Compound; System; Method; Remark; Charge state stable throughout the band gap of amorphous InGaZnO₄ [e]
interstitial H near the a-SiO₂/a-InGaZnO₄ interface in structure model 2; depth of 3.1 Å in amorphous InGaZnO₄ from interface 1, 1 O neighbor(s) in charge state +1, 1 Zn neighbor(s) in charge state -1; HSE06; "one site in one model; shallow levels aren't counted"; 1